Simulation summary

Sr2CPNIBr (No. 6) by vdW-DF-C09 (remark: doubtful: it includes the strain energy of another functional's geometry) -> enthalpy of formation -1.40 eV/atom